## monoclinic Mg6S5Se (C2/m)
PBEsol results
remark: doubtful
electron effective mass: 0.33 m₀

## orthorhombic AlGa2PSb2 (Imm2)
PBEsol results
remark: doubtful: the gap is so narrow that the bands may be inverted
electron effective mass: 0.04 m₀

## monoclinic VZn4PN6 (Cm)
mBJ results
electron effective mass: 1.39 m₀

## KTaF6 (R-3m)
r2SCAN results
electron effective mass: 6.20 m₀

## ZnAt2 (P42/nmc)
LDA results
electron effective mass: 0.12 m₀

## orthorhombic Cu2GeS2Te (Imm2)
mBJ results
electron effective mass: 0.31 m₀

## orthorhombic ordered Al0.8Ga0.2As (Imm2)
HISS+SOC results
remark: doubtful
electron effective mass: 0.31 m₀

## monoclinic HgLi2SiSSe3 (Cm)
PBEsol results
electron effective mass: 0.18 m₀

## tetragonal LuNaKCsF6 (I-4)
r2SCAN+SOC results
electron effective mass: 0.51 m₀

## Na2ZrBr6 (Fm-3m)
r2SCAN results
remark: doubtful
electron effective mass: 1.38 m₀

## monoclinic Sn2CaSrTe4 (P2/m)
vdW-DF2 results
electron effective mass: 0.20 m₀

## monoclinic Li3Fr2I5 (C2/m)
PBEsol results
electron effective mass: 0.29 m₀

## rhombohedral AuBa2O2F (R-3m)
PBEsol results
electron effective mass: 0.73 m₀

## YInSe3 (R3c)
BEEF-vdW results
electron effective mass: 0.24 m₀

## hexagonal Mg3BaS4 (P63/mmc)
r2SCAN results
electron effective mass: 0.99 m₀

## tetragonal HgBeMg2Te4 (P-42m)
LDA results
remark: doubtful
electron effective mass: 0.11 m₀

## triclinic AuIn2AlO6 (P-1)
r2SCAN results
remark: doubtful
electron effective mass: 2.03 m₀

## Na2SiGeH6 (Pm)
PBEsol+D3 results
remark: doubtful
electron effective mass: 0.44 m₀

## Mg2SiGeN4 (Pc)
LMBJ results
electron effective mass: 0.36 m₀

## Sn2TaNbO7 (Cm)
PBEsol results
electron effective mass: 1.19 m₀

## As2STeSe (P2/m)
r2SCAN+rVV10 results
electron effective mass: 0.13 m₀

## trigonal HfYSbO6 (P312)
TASK results
electron effective mass: 0.64 m₀

## triclinic ordered HgSe0.5S0.5 (P1)
r2SCAN+D3(BJ) results
electron effective mass: 0.60 m₀

## tetragonal LiPN2 (I-42d)
GLLB-SC results
electron effective mass: 0.49 m₀

## InGa3Sb4 (Pmm2)
HSE06 results
electron effective mass: 0.03 m₀

## TiSi2C3 (Pmm2)
HLE17 results
electron effective mass: 0.72 m₀

## TiTeHBr (R3m)
r2SCAN+D3(BJ) results
electron effective mass: 1.00 m₀

## tetragonal CaLiBN2 (I-4m2)
LDA results
electron effective mass: 0.54 m₀

## orthorhombic CdCa2S3 (Immm)
vdW-DF3-opt2 results
electron effective mass: 0.45 m₀

## hexagonal Zn3S2Te (P63mc)
TASK results
electron effective mass: 0.23 m₀

## monoclinic Cu2MgSiSTe3 (Cm)
HSE06 results
electron effective mass: 0.20 m₀

## monoclinic SnIn3AlO8 (Cm)
PBEsol results
electron effective mass: 0.25 m₀